amorphous Ga-Zn oxide (Ga:Zn = 1:5), Zn atom (bonded to 5 O at 1.99 to 2.23 Å), defect-free, quenched sample 6 | HSE06 on r2SCAN geometries (remark: such values missed their lab check; a learned potential made the glass) | quadrupole coupling C_Q of ⁶⁷Zn: -11.8 MHz
a-InZnO (In:Zn = 1:3), Zn atom (bonded to 3 O and 1 H; to 4 O without the defect; 1.78 Å from the defect) at an O vacancy holding one H (charge +1; as H on metal; the missing O was bonded to 4 Zn; nearest metals Zn at 1.9 Å, Zn at 2.0 Å, Zn at 2.1 Å, Zn at 2.7 Å and Zn at 3.4 Å) | LAK on r2SCAN geometries (remark: such values missed their lab check; a learned potential made the glass) | quadrupole coupling C_Q of ⁶⁷Zn: -15.6 MHz
amorphous Ga-Zn oxide (Ga:Zn = 1:1), Zn atom (bonded to 4 O; 3.81 Å from the defect) at an O vacancy holding one H (charge +1; as H on metal; the missing O was bonded to 3 Ga; nearest metals Ga at 1.9 Å, Ga at 2.4 Å, Ga at 2.8 Å, Zn at 2.9 Å and Zn at 3.4 Å) | r²SCAN (remark: such values missed their lab check; a learned potential made the glass) | quadrupole coupling C_Q of ⁶⁷Zn: -30.0 MHz | field-gradient asymmetry η: 0.84
a-GaZnO (Ga:Zn = 1:2), Zn atom (bonded to 4 O; 3.79 Å from the defect) at interstitial H (charge -1; as a hydroxyl; nearest metals Zn at 2.4 Å, Zn at 2.4 Å, Zn at 2.7 Å, Zn at 2.9 Å and Ga at 3.3 Å) | r²SCAN (remark: such values missed their lab check; a learned potential made the glass; metals trap two of the electrons, and in HSE06 such forms are almost never as stable as charge +1; includes a lasting rearrangement of the glass) | quadrupole coupling C_Q of ⁶⁷Zn: 33.6 MHz | field-gradient asymmetry η: 0.74
a-InZnO (In:Zn = 1:5), Zn atom (neighbours O at 1.98, 2.02, 2.04 and 2.25 Å; H at 1.85 Å; nearest metal In at 3.09 Å; 1.85 Å from the defect) at an O vacancy holding one H (charge -1; as H on metal; the missing O was bonded to 2 In and 1 Zn; nearest metals In at 1.7 Å, Zn at 1.8 Å, In at 2.6 Å, Zn at 2.8 Å and In at 3.0 Å) | LAK on r2SCAN geometries (remark: such values missed their lab check; a learned potential made the glass; it may ionize in a larger cell; metals trap two of the electrons, and in HSE06 such forms are almost never as stable as charge +1) | quadrupole coupling C_Q of ⁶⁷Zn: 9.9 MHz | field-gradient asymmetry η: 0.17